Calculated properties

We ran r2SCAN on the (0001) surface of Ir2Pt (P-3m1) (20.0 Å film) and found that its work function is 5.68 eV.

We ran r2SCAN+SOC on a neutral Zn vacancy in Sc4Pt2AgZn (R-3m) (32-atom cell, from the pure elements) and found that its formation energy is 0.74 eV.

When Mo4Rh2AlNi (P4/mmm, tetragonal) is calculated with PBEsol, the volume is 14.1 Å³ per atom.

When the (1 0 0) NiAgCu5 surface (I4mm, tetragonal) (5.3 Å slab) is calculated with PBEsol, the density of states within about 0.2 eV of the Fermi level is 0.613 states/eV per atom.

When LaSc2AlO6 (R3, rhombohedral) is calculated with PBEsol, the formation energy is -3.46 eV per atom.

When the (11-20) Zr2AlC surface (R-3m, rhombohedral) (9.9 Å slab) is calculated with PBEsol, the work function is 3.11 eV.

When the (1 0 0) thallium hexafluoroantimonate surface (C2/m, monoclinic) (15.3 Å slab) is calculated with HSE12s, the calculated smallest direct gap is 5.592 eV.

We ran PET-OMat-S (machine-learned potential) on Au substituting for Pt (site 1 of 4) in Pt2Ag (P3) (1 in 24) and found that its substitution energy is 0.02 eV.

We ran PBEsol on CsKLiAlH6 (F-43m) and found that its mean electron effective mass is 0.46 electron masses.

We ran HSE06 on the (110) surface of V2MoAu (P4/mmm) (8.8 Å film) and found that its density of states within about 0.2 eV of the Fermi level is 0.696 states/eV per atom.

When P on the Se site (PSe) (site 6 of 6) in TiSnTaSe6 (P3m1, trigonal) (substituted fraction x = 1/24) is calculated with PET-MAD-S 1.6 (machine-learned potential) (remark: doubtful: it includes the strain energy of another functional's geometry), the substitution energy is 0.89 eV.

We ran PBEsol on Cd on the Ga site (CdGa) in Zr6CuGa2 (P31m, trigonal) (substituted fraction x = 1/12) and found that its substitution energy is 1.42 eV.

We ran HSE06 on Ga on the Al site (GaAl) (next to 2 Co, 2 Ni and 4 Pt) in CoPt3Ni2Al6 (C2/m, monoclinic) (substituted fraction x = 1/12) (remark: not the ground state; doubtful: it includes the strain energy of another functional's geometry) and found that its substitution energy is 0.78 eV.

When Zn substituting for Pt (site 2 of 3) in Pt5Al (C2/m) (1 in 30) is calculated with PET-MAD-S 1.6 (machine-learned potential), the substitution energy is -0.82 eV.

When P on the Zn site (P_{Zn}) in tetragonal spinel ZnV2O4 (substituted fraction x = 1/4) is calculated with PBEsol (remark: not the ground state), the substitution energy is 1.47 eV.

We ran PBEsol on Sn on the As site (SnAs) in a sheet of MnAsS4 (substituted fraction x = 1/6) and found that its work function is 5.61 eV.

When P on the Se site (PSe) (next to 4 Cd) in Cd3Zn3Se2Te4 (Pm, monoclinic) (substituted fraction x = 1/4) is calculated with SOGGA, the calculated widest gap near the Fermi level is 0.793 eV and the calculated gap between filled and empty levels is 0.000 eV.

When the (0 0 1) Mo4AlS8 surface (I-4m2, tetragonal) (9.7 Å slab) is calculated with r2SCAN, the largest spin moment on one atom is 0.228 μB.

We ran HSEsol on the (1 0 0) Ag4Cu3 surface (C2/m, monoclinic) (9.4 Å slab) and found that its work function is 4.42 eV.

We ran HSE06 on a neutral Se-on-Te antisite (4-fold site) in BaTeSe (Imm2) (36-atom cell, from the pure elements) (remark: doubtful: it includes the strain energy of another functional's geometry) and found that its formation energy is 0.29 eV.

We ran OFR2 on S substituting for Se in YScSe2 (R-3m) (1 in 14) and found that its density of states within about 0.4 eV of the Fermi level is 0.528 states/eV per atom.

We ran evGW@r2SCAN on a neutral P-on-In antisite (PIn) in ordered In0.25Al0.75P0.75As0.25 (Pmm2, orthorhombic) (simulation box of 32 atoms) and found that its calculated widest gap near the Fermi level is 0.719 eV.

We ran r2SCAN+rVV10 on cubic dititanium carbide and found that its density of states within about 0.4 eV of the Fermi level is 0.496 states/eV per atom.

When the (1 1 0) VTc surface (Pm-3m, cubic) (8.5 Å slab) is calculated with HSE12s, the density of states within about 0.2 eV of the Fermi level is 0.535 states/eV per atom.